First-principles data

formula, symmetry, theory, perceptual lightness L*, redness (a*), b*, colour coordinate C* (CIELAB)
Zr₅Si₂Sb₂, Cmce, r2SCAN meta-GGA, 72, 0.00, 3, 3
AgBi₄Te₇, P-3m1, r2SCAN+rVV10, 84, 1, -4, 5
Ca₉Sb₃N₂, P-3m1, r2SCAN+rVV10, 52, 5, -19, 19
PdAu, Pmma, r2SCAN meta-GGA, 79, 2, 4, 4